Simulation summary

FeMgLiO₃ [Imm2], +1.5% [001] uniaxial strain by PBEsol (remark: doubtful: it relaxed to a cell whose proportions differ from the given one's by over 8%) → volume 9 Å3/atom
TiIn₂KCl₆ [R3], -3% [11̄00] uniaxial strain by WC → magnetic moment per atom 0.1 μB per atom
UMn2Ge2 [I4/mmm] by HSE06 (remark: doubtful: the average over energy may be far from the value at the Fermi level itself, and can even change the other way) → DOS within ~0.2 eV of E_F 0.520 states/eV per atom
LaYAl2O6 [R32] by PBEsol → volume 10 Å3/atom
Cd5Hg2Te7 [R3m] by MS-PBEl (remark: doubtful: it includes the strain energy of another functional's geometry) → heat of formation -0.4 eV atom⁻¹
Zn₃Cd₄MgTe₈ [P3m1] by PBEsol+D3(BJ) (remark: doubtful: it includes the strain energy of another functional's geometry) → heat of formation -0.3 eV atom⁻¹
gallium vanadate [C2/m] by SCAN → computed smallest valence-to-conduction band gap at the same k-point 2.595 eV
Ca2Ir4GaSi3 [P-4m2] by PBEsol → computed E_g 0.0 eV